Calculated properties

double perovskite LiLa2TaO6 | PBEsol | mean electron mass: 2.16 electron masses
ordered In0.5Ga0.5S (space group P6_3mc), two-dimensional crystal, 1-layer-thick film | optB88-vdW | mean electron mass: 0.21 electron masses
AlGaB2P4 (space group P-42m) | PBEsol | mean electron mass: 0.33 electron masses
ordered HfZn0.5Hg0.5O3 (space group R3) | PBEsol | mean electron mass: 0.35 electron masses